crystal, space group, theory, ρ(300 K) [μΩ cm]
LiPd, P-6m2, DFT (r2SCAN), 3